With r²SCAN, we obtain for S-for-Si substitution at the Si-terminated NiSi$_2$(111)/Ta-terminated TaN(0001) (WC-type) CSL interface (substitutional solute on the Si sublattice at 2.6 Å from the interfacial plane, 0.88 nm² per solute, 7:12 supercell matching, rotation 10.9°, in-plane strain in TaN of -1% and -1%) (remark: not checked against measurements; an idealized interface, with no sites tried inside the TaN) a segregation energy from a substitutional site in bulk NiSi2 (negative if bound) of -0.34 eV.